Computed values

## Mo1 Ti1 (#221)
PBE results
crystallographic density D_x: 7.538 g/cm³
avg. NN distance r_NN: 2.740 Å
cell length a: 3.164 Å
closest interatomic contact involving molybdenum: 2.740 Å

## Pb2SbPO6 (Fm-3m)
PBE results
crystallographic density D_x: 8.480 g/cm³
avg. NN distance r_NN: 2.025 Å
cell length a: 8.038 Å
average of the 12 shortest interatomic distances from the Pb site: 2.854 Å

## 1T-PtTe2
rev-vdW-DF2 results
crystallographic density D_x: 9.926 g/cm³
avg. NN distance r_NN: 2.721 Å
cell length a: 4.071 Å
c: 5.249 Å
average of the 6 shortest interatomic distances from the Pt site: 2.721 Å
measured: density = 9.8 g/cm³ (CdI2 type, single crystal, slightly Pt-deficient, trace S, hydrostatic weighing), a = 4.01, c = 5.201 Å (CdI2 type)

## Fe3SbO7 (R3m)
PBE results
crystallographic density D_x: 4.505 g/cm³
avg. NN distance r_NN: 1.906 Å
cell length a: 8.435 Å
c: 7.202 Å
average of the 4 shortest interatomic distances from the Sb site: 1.899 Å

## Fe3Co3Ni4 (P4mm)
PBE results
crystallographic density D_x: 8.625 g/cm³
avg. NN distance r_NN: 2.486 Å
cell length a: 2.496 Å
c: 17.90 Å
average of the 12 shortest interatomic distances from the Fe site: 2.520 Å

## Al1 B2 Sb3 (#44)
PBEsol results
crystallographic density D_x: 5.373 g/cm³
avg. NN distance r_NN: 2.337 Å
cell length a: 3.877 Å
b-axis lattice constant: 11.77 Å
c: 5.609 Å
average of the 4 shortest interatomic distances from the B site: 2.306 Å

## ordered Mg0.5Cd0.5S0.5Se0.5 (#160)
PBEsol results
crystallographic density D_x: 4.054 g/cm³
avg. NN distance r_NN: 2.494 Å
cell length a: 4.164 Å
c: 20.27 Å
average of the 4 shortest interatomic distances from the Mg site: 2.525 Å

## Co1 Fe15 (#221), +2% uniaxial strain along [001]
PBEsol results
crystallographic density D_x: 8.447 g/cm³
avg. NN distance r_NN: 2.426 Å
shortest Fe–neighbor distance in the first coordination shell: 2.425 Å
largest Fe–ligand distance in the first coordination shell: 2.432 Å
avg. transverse strain ε_T: -0.657 %